[rev-vdW-DF2 on r2SCAN+rVV10 geometries] amorphous SiBCN containing 8 atomic percent hydrogen (modeled as Si₂₈B₂₄N₅₄C₈H₁₀), reaction B-C + HF → B-F + H-C of one molecule with one B-C bond, at the bond with the lowest transition state found (remark: barely checked against measurements; the glass is a bond-switching model; this glass's gap and easiest reactions may be those of defects; probably about 0.2 eV too low, to judge by coupled cluster on molecules; the molecule may have easier ways to react): reaction barrier measured from the molecule's most stable state beside the bond = 0.91 eV
[HSE06] baddeleyite-type HfO₂, F–H complex (Fᵢ–Hᵢ), in its lowest form at each charge (remark: the supercell may bias an open shell's anisotropy; not checked against measurements): gradient of formation energy against tensile biaxial strain, (001) plane, charge +1, p-type limit (E_F at VBM) = -51 meV/%, strain sensitivity of the charged-state formation energy at the VBM, q = +1, uniaxial tensile stress along [100], signed per unit tensile strain = 37 meV/%
[HSE06 ΔSCF on r2SCAN+rVV10 geometries] ZrO₂(1̄11) (monoclinic, hydroxylated, bridging OH at 4.5 nm⁻²), C atom (bonded to 3 H and C) of intact adsorbed acetic acid, coverage 0.75 per nm² (remark: its lab check passed, but had no case like this; at best metastable, as a reacted form is lower; a bond of the surface opens): C 1s XPS peak position on a binding-energy scale zeroed at the adsorbate-free surface's vacuum level and calibrated with one measured line = 290.33 eV
[r2SCAN+rVV10] Pca2₁ ZrO₂ with 6.25% Sc on cation sites, compensated by vacancies on 1.56% of O sites, clamped to the polar phase's (111) plane at +3% biaxial strain, in its own lowest orientation, one quasi-random Zr30Sc2O63 cell (remark: the best-oriented polar phase is strongly distorted): mean Sc charge state from Bader partitioning, positive for electron loss = 2.12 e, mean Zr charge state from Bader partitioning, positive for electron loss = 2.69 e, mean O charge state from Bader partitioning, positive for electron loss = -1.35 e
[r2SCAN] InGaZnO₄ in the amorphous phase, O atom (bonded to 2 In and 2 Zn; 3.56 Å from the defect) at an O vacancy holding two H (charge +2; as one H on metal and a hydroxyl; the missing O was bonded to 3 In and 1 Zn; nearest metals Zn at 1.7 Å, In at 2.2 Å, In at 2.3 Å, In at 2.5 Å and Zn at 3.0 Å) (remark: such values missed their lab check; a learned potential made the glass): nuclear quadrupole coupling constant C_Q of ¹⁷O = -2.48 MHz, electric field gradient asymmetry parameter = 0.13
[r2SCAN-D4/SMD//B3LYP-D4 with no outer waters and a literature proton hydration energy] acid dissociation [MoO₂(C₆H₅O₂)(OH)(H₂O)] ⇌ [MoO₂(C₆H₄O₂)(OH)(H₂O)]⁻ + H⁺ in water, ligand, in any protonation state: catecholate (remark: the same calculation in ωB97M-V/SMD missed its lab check; the method's mean absolute error on like measurements is 4.0 log units): pK_a at 25 °C = -1.7
[ωB97X-D3(BJ)] gaseous IrOF3⁺, doublet, cation of: trifluorooxoiridium: E_ZPE = 0.267 eV, smallest harmonic wavenumber = 141 1/cm, maximum harmonic wavenumber ν̃_max = 1083 1/cm
[RPBE] Mo3Si (Pm-3n), interstitial Mo (remark: not checked against measurements; its lowest form is Mo on Si's site plus Si interstitial): effective energy of formation of the defect at 300 °C, stoichiometric crystal = 6.96 eV